DFT results

We ran GGA-PBEsol on HfTi₃O₈ (Cm, no. 8) (+2% equibiaxial strain in (100)) and found that its computed band gap is 2.23 eV.
When PbTaNO₂ (P4/mmm, no. 123) is calculated with DFT-LDA, the computed band gap is 0.23 eV.
We ran LC-ωPBE on Mo₃WS₁₂ (Cm, no. 8) and found that its computed band gap is 5.76 eV.
We ran r2SCAN+rVV10 on AlGa₃Sn₄Te₄ (Pm, no. 6) and found that its computed band gap is 0.00 eV.
We ran HSE on SrPbCu4O6 (C2/m) (-4.5% uniaxial strain along [100], other dimensions held) and found that its computed band gap is 0.00 eV.
We ran DFT-LDA on TaNbO₅ (Pm, no. 6) (+2.4% equibiaxial strain in (001)) and found that its computed band gap is 1.30 eV.
We ran M05 on Ca6Si2NF (Fm-3m) and found that its computed band gap is 1.07 eV.
When C₆N₆O₃ (P2₁/c, no. 14) (6 GPa) is calculated with HSEsol, the computed band gap is 4.65 eV.